Calculated properties

When Pd2Si in P-62m, no. 189 (Si-rich by 0.2 at.%) is calculated with PBEsol + transition-state theory with r²SCAN vibrations (remark: the same calculation in r2SCAN missed its lab check on diffusion in compounds; the vibrations may not be converged with the k-points; the crystal distorts easily, so it may depend on the cell; may be far off, as the crystal is nearly unstable; a lower path may exist), the log10 of the net-transport (not tracer) diffusivity of whole formula units in cm²/s at 100 °C (along c) is -24.8, the log10 of the net-transport (not tracer) diffusivity of whole formula units in cm²/s at 300 °C (along c) is -17.1 and the log10 of the net-transport (not tracer) diffusivity of whole formula units in cm²/s at 400 °C (along c) is -15.0.